trigonal Cu$_{2}$ScLaO$_{4}$ (P$\bar{3}$m1); hybrid DFT (HSE06); second-order elastic constant C$_{33}$: 274.8 GPa; second-order elastic constant C$_{44}$: 14.12 GPa; Poisson's ratio ν$_{H}$ in the Hill approximation: 0.384; isotropic aggregate V$_{P}$: 5.644 km s⁻¹; transverse sound velocity v$_{t}$ of the polycrystalline aggregate: 2.446 km s⁻¹; θ$_{D}$ from elastic constants: 329.5 K
tetragonal NaMgRbTe$_{2}$ (I$\bar{4}$m2); AM05; second-order elastic constant C$_{33}$: 23.77 GPa; second-order elastic constant C$_{44}$: 2.30 GPa; Poisson's ratio ν$_{H}$ in the Hill approximation: 0.319; isotropic aggregate V$_{P}$: 2.491 km s⁻¹; transverse sound velocity v$_{t}$ of the polycrystalline aggregate: 1.285 km s⁻¹; θ$_{D}$ from elastic constants: 130.6 K
rhombohedral LaB$_{2}$C (R$\bar{3}$m); DFT-PBEsol; second-order elastic constant C$_{33}$: 246.1 GPa; second-order elastic constant C$_{44}$: 79.89 GPa; Poisson's ratio ν$_{H}$ in the Hill approximation: 0.218; isotropic aggregate V$_{P}$: 7.078 km s⁻¹; transverse sound velocity v$_{t}$ of the polycrystalline aggregate: 4.251 km s⁻¹; θ$_{D}$ from elastic constants: 602.0 K
Zr4FeNi (I422); DFT-PBEsol; second-order elastic constant C$_{33}$: 149.7 GPa; second-order elastic constant C$_{44}$: 24.83 GPa; Poisson's ratio ν$_{H}$ in the Hill approximation: 0.407
hexagonal Ba$_{3}$As$_{2}$P (P$\bar{6}$2m); DFT (r2SCAN); second-order elastic constant C$_{33}$: 61.16 GPa; second-order elastic constant C$_{44}$: 23.34 GPa; Poisson's ratio ν$_{H}$ in the Hill approximation: 0.285; isotropic aggregate V$_{P}$: 3.662 km s⁻¹; transverse sound velocity v$_{t}$ of the polycrystalline aggregate: 2.009 km s⁻¹; θ$_{D}$ from elastic constants: 203.2 K
Ti2SiAsTe2 (P-4m2); BEEF-vdW; second-order elastic constant C$_{33}$: 32.84 GPa; second-order elastic constant C$_{44}$: 12.12 GPa; Poisson's ratio ν$_{H}$ in the Hill approximation: 0.225
GaSCl (R3m); rev-vdW-DF2; second-order elastic constant C$_{33}$: 31.71 GPa; second-order elastic constant C$_{44}$: 6.87 GPa; Poisson's ratio ν$_{H}$ in the Hill approximation: 0.258
trigonal PdRbCsC$_{2}$ (P3m1); HISS+SOC; second-order elastic constant C$_{33}$: 207.0 GPa; second-order elastic constant C$_{44}$: 4.73 GPa; Poisson's ratio ν$_{H}$ in the Hill approximation: 0.322